{"compound": "In2N6Sc3Y", "space_group": "P-3m1, #164", "system": "neutral antisite Sc on the In sublattice, 36-atom cell, from the pure elements", "method": "PBEsol", "formation enthalpy [eV]": -4.33}
{"compound": "Ge3Si", "space_group": "Pm, #6", "system": "neutral Ge vacancy (site 3 of 12), 64-atom cell, Si-rich", "method": "HSE06", "remark": "doubtful: it includes the strain energy of another functional's geometry", "formation enthalpy [eV]": 3.75}
{"compound": "Cd5Pb3S6Te2", "space_group": "Cm, #8", "system": "neutral Cd vacancy (site 4 of 5), 32-atom cell, from the pure elements", "method": "MACE-MPA-0 (machine-learned potential)", "formation enthalpy [eV]": 1.42}
{"compound": "AuGe3Sr2", "space_group": "Fmmm, #69", "system": "neutral Au vacancy, 24-atom cell, from the pure elements", "method": "PBEsol", "formation enthalpy [eV]": 1.31}